{"formula": "As2MgPd5Y", "sg": "P4/mmm", "xc": "DFT-r2SCAN", "hyperbolic spectral bandwidth Δ(ħω) [eV]": 0.00, "absorptive part ε2 of the interband dielectric function averaged from 800 to 2500 nm": 38}
{"formula": "BaGa2Pt3", "sg": "P6/mmm", "xc": "DFT-r2SCAN", "hyperbolic spectral bandwidth Δ(ħω) [eV]": 0.00, "absorptive part ε2 of the interband dielectric function averaged from 800 to 2500 nm": 35}
{"formula": "In5Ir4Ni", "sg": "P4/mmm", "xc": "DFT-r2SCAN", "hyperbolic spectral bandwidth Δ(ħω) [eV]": 0.00, "absorptive part ε2 of the interband dielectric function averaged from 800 to 2500 nm": 25}
{"formula": "Al2LaY2", "sg": "P4/mbm", "xc": "DFT-r2SCAN", "hyperbolic spectral bandwidth Δ(ħω) [eV]": 0.00, "absorptive part ε2 of the interband dielectric function averaged from 800 to 2500 nm": 40}
{"formula": "InPt2Sn", "sg": "P-6m2", "xc": "DFT-r2SCAN", "hyperbolic spectral bandwidth Δ(ħω) [eV]": 0.00, "absorptive part ε2 of the interband dielectric function averaged from 800 to 2500 nm": 12}
{"formula": "InHfTe2", "sg": "P-3m1", "xc": "r²SCAN+rVV10", "hyperbolic spectral bandwidth Δ(ħω) [eV]": 0.00, "absorptive part ε2 of the interband dielectric function averaged from 800 to 2500 nm": 12}
{"formula": "Al2Pt4ThTi", "sg": "R-3m", "xc": "DFT-r2SCAN", "hyperbolic spectral bandwidth Δ(ħω) [eV]": 0.00, "absorptive part ε2 of the interband dielectric function averaged from 800 to 2500 nm": 54}
{"formula": "Al2La3Zn", "sg": "P-3m1", "xc": "DFT-r2SCAN", "hyperbolic spectral bandwidth Δ(ħω) [eV]": 0.00, "absorptive part ε2 of the interband dielectric function averaged from 800 to 2500 nm": 32}
{"formula": "Al16La2Pt9", "sg": "Immm", "xc": "DFT-r2SCAN", "hyperbolic spectral bandwidth Δ(ħω) [eV]": 0.00, "absorptive part ε2 of the interband dielectric function averaged from 800 to 2500 nm": 33}
{"formula": "FLa5N4", "sg": "Immm", "xc": "DFT-r2SCAN", "hyperbolic spectral bandwidth Δ(ħω) [eV]": 0.00, "absorptive part ε2 of the interband dielectric function averaged from 800 to 2500 nm": 5.3}
{"formula": "Mg6In2Ga", "sg": "C2/m", "xc": "DFT-r2SCAN", "hyperbolic spectral bandwidth Δ(ħω) [eV]": 0.00, "absorptive part ε2 of the interband dielectric function averaged from 800 to 2500 nm": 81}
{"formula": "AuPt4Sn3Sr2", "sg": "P-4m2", "xc": "DFT-r2SCAN", "hyperbolic spectral bandwidth Δ(ħω) [eV]": 0.00, "absorptive part ε2 of the interband dielectric function averaged from 800 to 2500 nm": 32}
{"formula": "IrPdZn5", "sg": "P4/mmm", "xc": "DFT-r2SCAN", "hyperbolic spectral bandwidth Δ(ħω) [eV]": 0.00, "absorptive part ε2 of the interband dielectric function averaged from 800 to 2500 nm": 22}
{"formula": "Ba2Pd4Sn3Y", "sg": "P-4m2", "xc": "DFT-r2SCAN", "hyperbolic spectral bandwidth Δ(ħω) [eV]": 0.00, "absorptive part ε2 of the interband dielectric function averaged from 800 to 2500 nm": 30}
{"formula": "Ti2Rh", "sg": "Cmcm", "xc": "DFT-r2SCAN", "hyperbolic spectral bandwidth Δ(ħω) [eV]": 0.00, "absorptive part ε2 of the interband dielectric function averaged from 800 to 2500 nm": 45}
{"formula": "Au2InSn", "sg": "Pm", "xc": "DFT-r2SCAN", "hyperbolic spectral bandwidth Δ(ħω) [eV]": 0.00, "absorptive part ε2 of the interband dielectric function averaged from 800 to 2500 nm": 58}